formula, symmetry, case, theory, result
TiCoPtAl, No. 47, (001) plane strained biaxially by -2.4%, DFT-PBE, lattice constant a 3.288 Å; lattice constant b 3.935 Å; lattice constant c 4.258 Å; density 9.913 g/cm³; mean distance to the nearest neighbour 2.564 Å; shortest distance from Ti to its first shell of neighbours 2.564 Å
La3FeAl2O9, P4/mmm, -3.6% biaxial strain in the (001) plane, DFT-PBEsol, lattice constant a 3.639 Å; lattice constant c 11.72 Å; density 7.176 g/cm³; mean distance to the nearest neighbour 1.994 Å; shortest distance from O to its first shell of neighbours 1.819 Å; longest distance from O to its first shell of neighbours 1.985 Å
Ge₂SbAsTe₅, No. 156, (0001) plane strained biaxially by +1.6%, rev-vdW-DF2, lattice constant a 4.280 Å; lattice constant c 16.61 Å; density 6.174 g/cm³; mean distance to the nearest neighbour 2.976 Å; shortest distance from Sb to its first shell of neighbours 3.022 Å; longest distance from Sb to its first shell of neighbours 3.188 Å
ordered Sn₀.₂₅Si₀.₇₅, No. 115, -, DFT-PBE, lattice constant a 4.063 Å; lattice constant c 5.790 Å; density 3.527 g/cm³; mean distance to the nearest neighbour 2.455 Å; shortest distance from Sn to its first shell of neighbours 2.581 Å; longest distance from Sn to its first shell of neighbours 2.581 Å
Al3P2As, P3m1, -0.75% uniaxial strain along [0001], DFT-PBEsol, lattice constant a 3.924 Å; lattice constant c 9.523 Å; density 2.848 g/cm³; mean distance to the nearest neighbour 2.376 Å; shortest distance from Al to its first shell of neighbours 2.360 Å; longest distance from Al to its first shell of neighbours 2.445 Å
TiWRu₂, No. 123, (001) plane strained biaxially by +1.5%, DFT-PBEsol, lattice constant a 3.001 Å; lattice constant c 6.450 Å; density 12.40 g/cm³; mean distance to the nearest neighbour 2.635 Å; shortest distance from W to its first shell of neighbours 2.729 Å; longest distance from W to its first shell of neighbours 3.225 Å
NbMoN₂, No. 156, under 4 GPa, DFT-PBEsol, lattice constant a 3.063 Å; lattice constant c 5.952 Å; density 7.447 g/cm³; mean distance to the nearest neighbour 1.946 Å; shortest distance from N to its first shell of neighbours 1.925 Å; longest distance from N to its first shell of neighbours 2.061 Å
ordered Cd₀.₇₅Zn₀.₂₅Se, No. 8, (010) plane strained biaxially by +2%, DFT-PBEsol, lattice constant a 15.96 Å; lattice constant b 4.131 Å; lattice constant c 7.466 Å; density 5.479 g/cm³; mean distance to the nearest neighbour 2.561 Å; shortest distance from Cd to its first shell of neighbours 2.621 Å